Relaxed structures from a DFT study of the aqueous cleavage of the Si-C bond of Si(OH)2F-CH2SiH3 (a cluster model of SiC or SiCO) by water (helped by ethylenediamine); 3 further explicit waters

They can include metastable forms and fragments. Learned potentials proposed many of the starting structures.

The reactants' complex (3 C, 1 F, 23 H, 2 N, 6 O and 2 Si atoms, singlet), relaxed in B3LYP-D4 in a continuum of water:
37
pbc="F F F"
O 0.587 0.162 1.226
Si -0.244 -1.178 0.986
O -0.462 -1.535 -0.607
F 0.617 -2.438 1.602
C -1.905 -1.239 1.81
Si -3.02 -2.686 1.407
O 3.114 0.217 2.048
N 1.033 1.498 -1.079
C 2.288 1.168 -1.809
C 2.662 -0.303 -1.729
N 1.616 -1.191 -2.259
O -0.746 2.343 1.874
O -2.732 2.166 0.012
O -1.586 0.648 -2.002
H 0.958 1.012 -0.132
H 0.329 -1.408 -1.248
H -2.447 -0.314 1.546
H -1.75 -1.21 2.904
H -4.243 -2.67 2.255
H -3.456 -2.647 -0.013
H -2.331 -3.984 1.64
H 3.083 0.398 2.998
H 2.155 0.177 1.764
H 0.964 2.509 -0.921
H 0.173 1.222 -1.599
H 2.159 1.487 -2.854
H 3.097 1.764 -1.367
H 3.616 -0.414 -2.273
H 2.854 -0.583 -0.681
H 1.36 -0.915 -3.212
H 1.984 -2.142 -2.334
H -1.081 2.254 2.778
H -0.236 1.496 1.694
H -2.95 3.067 -0.272
H -2.034 2.276 0.71
H -1.387 -0.2 -1.55
H -2.039 1.192 -1.313

The products' complex (3 C, 1 F, 23 H, 2 N, 6 O and 2 Si atoms, singlet), relaxed in B3LYP-D4 in a continuum of water:
37
pbc="F F F"
O 1.92 -0.101 -0.084
Si 1.859 1.458 0.2
O 1.825 2.428 -1.134
F 3.255 1.964 0.878
C -1.593 1.138 -2.063
Si -2.376 2.56 -1.135
O 1.85 -1.022 -2.569
N -0.231 -1.728 0.327
C -1.361 -1.112 1.073
C -1.084 -0.99 2.564
N 0.083 -0.147 2.863
O 2.842 -1.646 1.926
O -0.571 -2.271 -2.454
O 0.66 1.901 1.215
H 0.081 -2.599 0.77
H 1.149 2.253 -1.804
H -2.329 0.335 -2.232
H -1.213 1.471 -3.042
H -2.856 2.125 0.203
H -3.543 3.1 -1.884
H -1.409 3.671 -0.938
H 1.913 -0.635 -1.645
H 1.899 -0.261 -3.166
H 0.605 -1.078 0.238
H -0.502 -1.963 -0.654
H -1.544 -0.128 0.624
H -2.25 -1.737 0.915
H -1.975 -0.532 3.018
H -0.983 -2.002 2.999
H 0.37 1.167 1.864
H 0.049 0.153 3.839
H 2.582 -1.054 1.17
H 3.649 -1.252 2.287
H 0.285 -1.793 -2.607
H -1.25 -1.698 -2.84
H -0.754 0.711 -1.493
H 0.95 -0.685 2.767

An intermediate (3 C, 1 F, 23 H, 2 N, 6 O and 2 Si atoms, singlet), relaxed in B3LYP-D4 in a continuum of water:
37
pbc="F F F"
O -1.599 2.051 -0.214
Si -0.581 1.865 1.231
O -0.443 3.552 1.342
F 0.599 1.739 2.566
C -1.882 0.988 2.283
Si -1.748 -0.87 2.264
O -0.398 -0.35 -3.476
N 0.494 -1.503 -1.054
C 1.912 -1.938 -0.907
C 2.367 -1.962 0.547
N 2.557 -0.609 1.092
O -2.489 0.18 -1.87
O 0.464 0.935 0.282
O 1.242 1.675 -2.28
H -2.316 2.686 -0.085
H 0.101 3.82 2.097
H -1.787 1.303 3.335
H -2.899 1.249 1.945
H -1.933 -1.424 0.895
H -0.419 -1.331 2.747
H -2.776 -1.511 3.133
H -1.253 -0.136 -3.014
H -0.633 -0.63 -4.373
H -0.153 -2.195 -0.659
H 0.237 -1.351 -2.05
H 2.527 -1.248 -1.5
H 1.995 -2.941 -1.347
H 3.29 -2.566 0.592
H 1.612 -2.482 1.158
H 3.407 -0.193 0.703
H 2.699 -0.657 2.102
H -3.3 0.547 -2.251
H -2.159 0.88 -1.229
H 0.32 -0.588 -0.573
H 1.248 0.504 0.738
H 0.735 1.033 -2.815
H 0.963 1.479 -1.356

An intermediate (3 C, 1 F, 23 H, 2 N, 6 O and 2 Si atoms, singlet), relaxed in B3LYP-D4 in a continuum of water:
37
pbc="F F F"
O 0.618 0.355 0.578
Si 1.262 1.338 -0.57
O 0.31 0.466 -1.859
F 2.298 2.162 0.664
C 0.52 3.023 -1.045
Si -1.162 3.395 -0.346
O 1.89 -0.292 2.72
N 0.374 -2.145 -0.078
C -1.029 -2.617 -0.007
C -1.908 -2.056 -1.11
N -2.009 -0.572 -1.075
O 1.954 -2.955 2.194
O -1.753 0.319 1.639
O 2.7 0.881 -1.366
H 0.955 -2.616 0.644
H 0.373 0.857 -2.741
H 0.417 3.082 -2.142
H 1.189 3.842 -0.735
H -1.644 4.749 -0.746
H -1.17 3.365 1.143
H -2.189 2.424 -0.813
H 1.43 0.04 1.866
H 2.749 0.155 2.741
H 0.47 -1.062 0.139
H 0.791 -2.339 -0.995
H -1.042 -3.713 -0.085
H -1.417 -2.341 0.983
H -2.916 -2.476 -0.996
H -1.527 -2.34 -2.101
H -2.775 -0.25 -1.676
H -2.183 -0.218 -0.111
H 2.02 -1.992 2.433
H 2.862 -3.229 1.994
H -0.813 0.417 1.273
H -2.016 1.208 1.918
H 3.473 1.24 -0.907
H -1.103 -0.106 -1.427
